Calculated properties

Task: estimate the RPA@r2SCAN result for LaScO3 (Imma).
Answer: formation energy -3.79 eV per atom

Q: What does vdW-DF-C09 give for IrLaSbO$_{6}$ (P312) (remark: doubtful: it includes the strain energy of another functional's geometry)?
A: The formation energy is -1.87 eV per atom.

Task: estimate the hybrid DFT (HSE06) result for InCs$_{3}$F$_{6}$ (Fm$\bar{3}$m).
Answer: formation energy -2.82 eV per atom

Task: estimate the hybrid DFT (HSE06) result for InZnTi (P6$_{3}$/mmc).
Answer: formation energy -0.12 eV per atom

Task: estimate the DFT (r2SCAN) result for RhNiAg2Al4 (Imm2).
Answer: formation energy -0.42 eV per atom

Task: estimate the DFT (LDA) result for Ni$_{4}$CoMn$_{3}$ (P4/mmm) (remark: doubtful: it includes the strain energy of another functional's geometry).
Answer: formation energy 0.06 eV per atom

Task: estimate the MS-PBEl result for Al$_{3}$Ni$_{2}$PtCo$_{2}$ (Pmm2) (remark: doubtful: it includes the strain energy of another functional's geometry).
Answer: formation energy -0.51 eV per atom

Q: What does DFT (r2SCAN) give for Sc$_{2}$MgSe$_{2}$S$_{2}$ (C2)?
A: The formation energy is -1.70 eV per atom.